DFT results

Q: What does DFT-r2SCAN give for AcRu2P2 (I4/mmm)?
A: The magnetization M is 0.00 μB per atom.

Task: estimate the r2SCAN+U result for Zn3Cr3O8 (R-3m).
Answer: magnetization M 0.57 μB per atom